First-principles data

compound, space group, system, method, remark, result, lab value
Ni3PdPt2Si3, #38, -, WC, doubtful: it includes the strain energy of another functional's geometry, heat of formation -0.56 eV atom⁻¹, -
PdAg2, C2/m, "(100) surface, 9.2 Å film", DFT-PBEsol, -, N(E) within ~0.2 eV of EF 0.324 states/eV per atom, -
MgF2 (magnesium fluoride), #205, -, DFT-PBEsol, -, heat of formation -3.52 eV atom⁻¹, MgF2 (P42/mnm): formation enthalpy -1123.4 kJ/mol (298 K)
Y4InCu3, Im-3m, -, DFT-PBEsol, -, heat of formation -0.25 eV atom⁻¹, -
IrPtGe2, #26, -, DFT-PBE, -, atomic volume 16.3 Å³ per atom, -
Si6Ge3CSn2, P1, -, PET-OMat-S (machine-learned potential), -, isotropic shear modulus μ (Hill approximation) 43.48 GPa; E_VRH 109.4 GPa; maximum zone-centre vibrational frequency of the computational cell 628.7 1/cm; alloy formation enthalpy from the Cm parent compounds Si3Ge2Sn and Si3C2Sn 45.26 meV per atom, -
ZrTi2FeNi2 (010) surface, #11, film thickness 8.2 Å, DFT-PBEsol, doubtful, surface energy per unit area 2.26 J/m^2, -
ScGe2SbSe5, #156, "ultrathin sheet, 1-layer-thick film", DFT (r2SCAN), doubtful: it includes the strain energy of another functional's geometry, heat of formation -0.65 eV atom⁻¹, -
LN-type zinc metatitanate, -, "Au_Zn, substituted fraction x = 1/8", DFT-PBEsol, -, net spin magnetisation per cell 1 μ_B; maximum atom-resolved spin moment 0.456 μ_B, -
3C-silver (001) surface, -, film thickness 12.2 Å, DFT-PBE, -, N(E) within ~0.2 eV of EF 0.273 states/eV per atom, -
Na3SbSe2S2, #42, -, DFT-PBE, -, heat of formation -0.75 eV atom⁻¹, -
zinc-blende cadmium selenide, -, -, DFT-PBE, -, heat of formation -0.62 eV atom⁻¹, "CdSe (α, P63mc): formation enthalpy -146.2 kJ/mol (298.15 K, vapour pressure)"
rutile ZnF2, P42/mnm, "Cu substituting for Zn, 1 in 8", MACE-MPA-0+D3(BJ) (machine-learned potential), -, substitution energy E_sub 2.73 eV, -
YScAl2N4, P1, -, DFT-PBEsol, -, atomic volume 10.8 Å³ per atom, -
In2Ga2P3As, #35, -, HSE06@PBE, -, computed maximum gap around the Fermi energy 1.297 eV; computed energy gap between occupied and unoccupied states 1.297 eV, -
stannite Cu2ZnGeS4, I-42m, "neutral Zn vacancy, 32-atom cell", BLYP+D3(BJ), -, net spin magnetisation per cell 0.024 μ_B; maximum atom-resolved spin moment 0.002 μ_B, -
Al2AsP, P3m1, "(11-20) surface, 9.8 Å film", HSE06@PBE, -, computed Eg (direct) 2.458 eV, -
CuAl4 (010) surface, #71, film thickness 7.7 Å, DFT (LDA), doubtful, N(E) within ~0.2 eV of EF 0.382 states/eV per atom, -
monteponite (cadmium oxide), -, -, AM05, -, computed energy gap between occupied and unoccupied states 0.000 eV, -
Ag5PS4Cl2, Amm2, "Sb substituting for S (4-fold site), 1 in 12", DFT (r2SCAN), doubtful, net spin magnetisation per cell 1 μ_B, -
Mg5Pb, #155, "V_Pb⁰, 24-site supercell", DFT-PBEsol, -, mean outward displacement of first-shell atoms from the defect site -0.072 Å; greatest distance moved by any host atom 0.079 Å, -
GeC, -, sheet, DFT-PBE, -, average in-plane Young's modulus Y2D 141.6 N/m, -
InGa2PSb2, Imm2, "neutral Sb-on-Ga antisite (next to 2 P and 2 Sb), 30-atom cell, from the pure elements", DFT-PBEsol, -, formation enthalpy 1.11 eV, -
gamma-zinc chloride, -, "ultrathin sheet, 5 monolayers", PBE+D3, -, E_vac − E_CBM 3.77 eV, -